Calculated properties

rSCAN gives Sc2SbTe (R3m) an average DOS within approximately ±0.2 eV of the Fermi level of 0.681 states/eV per atom and a mean magnitude of the group velocity on the Fermi surface of 2.903 10⁵ m/s.

PBEsol predicts that KTiO3 (C2/m) has a lowest ω_opt(Γ) (< 0 if imaginary) of 29.14 cm⁻¹, an average high-frequency dielectric constant of 5.201 and a directionally averaged long-wavelength refractive index of 2.281.